Simulation summary

Ba4PtO6 in R-3c | HSE06 hybrid DFT | calculated widest DOS gap near the Fermi level E$_F$ 3.390 eV | calculated HOMO-LUMO gap 3.390 eV